Simulation summary

Formula; Space group; Theory; Magnetic moment per atom [Bohr magnetons per atom]
VF4 (vanadium fluoride); C2/m, #12; r²SCAN+U+rVV10; 0.20
Li7Nb12O24; P-1; r2SCAN meta-GGA; 0.05